LiY2RuO6 (No. 14) by PBEsol (remark: not the ground state) -> volume 11.1 Å³ per atom